Calculated properties

CH<sub>3</sub>OH adsorbed on the (111) surface of iridium precovered with 1.9 hfac per nm², 1.61 nm² cell, hfac: hexafluoroacetylacetonate / rev-vdW-DF2 (remark: this method missed its lab check on clean surfaces) / adsorption energy E<sub>ads</sub> (negative = bound) -0.92 eV
SiH<sub>3</sub>(NiPr<sub>2</sub>) on the clean bixbyite In<sub>2</sub>O<sub>3</sub>(111) surface, coverage 0.56 per nm², intact / RPBE-D3//r2SCAN+rVV10 (remark: not checked against measurements; at best metastable, as a reacted form is lower in r2SCAN+rVV10) / adsorption energy (negative if bound) -0.69 eV
CH3 adsorbed on Rh(100) / r2SCAN+rVV10//rev-vdW-DF2 (remark: the same calculation in rev-vdW-DF2 missed its lab check) / adsorption energy E<sub>ads</sub> (negative = bound) -2.20 eV / ΔE<sub>f</sub> [CH<sub>4</sub>(g)/H<sub>2</sub>(g) reference] 0.15 eV
Si<sub>3</sub>H<sub>8</sub> adsorbed on the Si-terminated (10-12) face of TaSi<sub>2</sub> after preadsorption of 7.9 CH<sub>3</sub> species per nm², 1.53 nm² cell / RPBE//rev-vdW-DF2 (remark: the same calculation in rev-vdW-DF2 missed its lab check on clean surfaces; the surface itself rearranges; the layer rearranges into a lower form than its reference; an adsorbed state may be short-lived; it may split as it lands; the layer has a lower arrangement that the search missed) / adsorption energy E<sub>ads</sub> (negative = bound) 0.26 eV
Sc(N(CH3)2)3 adsorbed on Al/Sc-terminated Al3Sc(111) precovered with 3.4 CH3CH(CH2)CH3 per nm², 2.03 nm² cell / RPBE//rev-vdW-DF2 (remark: the same calculation in rev-vdW-DF2 missed its lab check on clean surfaces) / adsorption energy E<sub>ads</sub> (negative = bound) 0.31 eV
GeH<sub>4</sub> on fluorinated rutile SnO<sub>2</sub>(110) (4.7 terminal F and 4.7 bridging F per nm²), coverage 0.78 per nm², intact / r2SCAN+rVV10 (remark: not checked against measurements; depends on the slab's thickness; at best metastable, as a reacted form is lower in r2SCAN+rVV10) / adsorption energy (negative if bound) -0.22 eV
RuCp2 adsorbed on AlN(0001), with three F for every four top Al atoms, coverage 1.00 per nm², intact / r2SCAN+rVV10 (remark: not checked against measurements; the slab has an unscreened polarization field; a bond of the surface opens) / adsorption energy (negative if bound) -1.93 eV
TiCp(NMe2)3 adsorbed on bare C54-TiSi2(001), coverage 0.64 per nm², intact / r2SCAN+rVV10 (remark: not checked against measurements; partly dissociated, with a bond stretched by over 18%; the thin slab distorts; the surface is metastable, as it has a lower form; at best metastable, as a reacted form is lower in r2SCAN+rVV10; a bond of the surface opens) / adsorption energy (negative if bound) -1.77 eV